According to r2SCAN meta-GGA, FePb2TaO6 in Fm-3m (remark: not the ground state) has a calculated E_gap of 1.3 eV.